Task: estimate the RPBE//rev-vdW-DF2 result for the surface reaction TiCl₄(ads) + H(ads) → TiCl₃(ads) + HCl(ads) on Si/Ti-terminated Ti₅Si₃(0001) (remark: the program warned about an electronic state; a much lower path may exist; the path's real top is probably higher; only an estimate, as no saddle converged).
Answer: activation energy relative to the separately adsorbed reactants 2.55 eV